{"formula": "Co substituting for Al at the coincidence interface of Al-terminated θ-CuAl2(001) with N-terminated WC-type TaN(0001)", "case": "substituting for Al 2.5 Å from the interface plane, one solute atom per 1.08 nm², matched at 3:15 surface cells, rotated by 15°, TaN strained by 0.1% and -3.7%", "xc": "r²SCAN", "remark": "not checked against measurements; an idealized interface, with no sites tried inside the TaN", "segregation energy relative to a substitutional site in bulk CuAl2 (negative = favorable segregation) [eV]": -0.65}
{"formula": "Mg substituting on the Al site at the (211) twin interface in the θ phase CuAl2", "case": "solute swapped for an Al atom 1.5 Å from the plane of the boundary, one per 0.74 nm² of boundary area", "xc": "r²SCAN", "remark": "not checked against measurements", "segregation energy relative to a substitutional site in bulk CuAl2 (negative = favorable segregation) [eV]": -0.11}
{"formula": "Co on the Al site at the CSL interface between Al-terminated θ-CuAl2(001) and O-terminated α-quartz SiO2(0001)", "case": "solute in place of Al, 1.8 Å away from the interface plane, areal density one solute per 1.08 nm², 3:5 cell matching, rotation angle 15°, SiO2 in-plane strains of 3.5% and -0.4%", "xc": "r²SCAN", "remark": "not checked against measurements; an idealized interface, with no sites tried inside the SiO2; the partner has distorted; may depend strongly on the coverage; the solute relaxes over 1 Å off that site", "segregation energy relative to a substitutional site in bulk CuAl2 (negative = favorable segregation) [eV]": -1.04}